First-principles data

## amorphous In-Ga-Zn oxide (In:Ga:Zn = 4:2:3), O atom (bonded to 1 In, 1 Ga and 2 Zn; 2.82 Å from the defect) at an O vacancy holding two H (charge +2; as one H on metal and a hydroxyl; the missing O was bonded to 2 In and 2 Ga; nearest metals Ga at 1.8 Å, Ga at 2.2 Å, In at 2.4 Å, In at 2.5 Å and Zn at 3.5 Å)
r2SCAN results
remark: such values missed their lab check; a learned potential made the glass
C_Q(¹⁷O): -2.04 MHz
quadrupole asymmetry parameter η: 0.29

## amorphous Si3N4 with 4.3 NH2 and 4.3 NH per nm², reaction FC6H4NH2 → C6H5FN* + H* (by N-H scission, opening one of the surface's Si-N bonds), 1.16 nm² cell
rev-vdW-DF2//r2SCAN+rVV10 results
remark: r2SCAN+rVV10 missed its lab check on barriers; a lower path may exist; its edge-sharing tetrahedra may be unusually reactive; one patch of a glass that a learned potential made; the adsorbed and transition states count from slightly different forms of the surface; the slab has a lower form
activation barrier from the adsorbed state: 1.53 eV